Computed values

* initially bare Mo(100), after adsorbing 2.5 H per nm², 0.79 nm² cell: r2SCAN+rVV10 (remark: from a provisional projection; r2SCAN+rVV10's magnetism here may be an artefact) mean H-Mo ICOHP (added H bonded to 2 Mo) -2.07 eV, mean H-Mo bond order ICOBI (added H bonded to 2 Mo) 0.33